DFT results

Compound & Symmetry & Case & Method & Remark & Highest Γ-point phonon frequency [cm⁻¹] \\
\hline
SnSi$_2$ & I-4m2, #119 & +1.6% biaxial strain in the (110) plane & PET-MAD-S 1.6 (machine-learned potential) & without LO-TO splitting & 433 \\